At the transition-state theory on r²SCAN+rVV10 level, bis(ethylcyclopentadienyl)ruthenium adsorbed on a full inhibitor layer of 1,3-diisopropylimidazol-2-ylidene (bound by IiPr + H* → C9H17N2*; 0.7 per nm²) on a-SiO$_2$ with a surface OH coverage of 4.1 per nm² (A = 1.45 nm², P = 10 Pa) (remark: not checked against measurements; one patch of a glass that a learned potential made; the slab has a lower form; with estimated vibrations) shows a log10 of the equilibrium fractional coverage by the intact molecule, ignoring reactions (250 °C) of -6.4.
According to transition-state theory on HSE06-D3(BJ)//r²SCAN+rVV10, (cyclopentadienyl)tris(dimethylamido)hafnium adsorbed on a full inhibitor layer of 2,2,6,6-tetramethyl-3,5-heptanedione (enol) (bound by Hthd + NH2* → C11H19O2* + NH3; 1.7 per nm²), less one molecule per cell, on amorphous Si3N4 with 4.3 NH2 and 4.3 NH per nm² (1.16 nm² cell, gas at 10 Pa) (remark: not checked against measurements; one patch of a glass that a learned potential made; the reference layer relaxed to a lower form; the slab has a lower form; with estimated vibrations) has a log10 of the equilibrium fractional coverage by the intact molecule, ignoring reactions (250 °C) of -6.6.
According to transition-state theory on rev-vdW-DF2//r²SCAN+rVV10, MoCl5 adsorbed on a full inhibitor layer of bis(dimethylamino)dimethylsilane (bound by SiMe2(NMe2)2 → SiC6H17N2* + ½ H2; 0.7 per nm²) on clean Co(0001) surface (A = 1.47 nm², P = 10 Pa) (remark: not checked against measurements; its electronic state is in doubt; the inhibitors move aside, over an unknown barrier; with estimated vibrations) has a log10 of the equilibrium fractional coverage by the intact molecule, ignoring reactions (400 °C) of 0.0.
According to transition-state theory on optB88-vdW//r²SCAN+rVV10, tetrakis(dimethylamido)hafnium adsorbed on a full inhibitor layer of C6H6 (bound by C6H6 → C6H6*; 2.5 per nm²) on bare Ru(0001) (1.57 nm² cell, gas at 10 Pa) (remark: not checked against measurements; with estimated vibrations) has a log10 of the equilibrium fractional coverage by the intact molecule, ignoring reactions (250 °C) of -7.0.